Computed values

We ran r²SCAN shifted to the HSE06 gap on Rb$_{2}$TcClF$_{5}$ [#107] and found that its refractive index perpendicular to the c axis at 589 nm is 1.56 and its index of refraction along c at a wavelength of 589 nm is 1.63.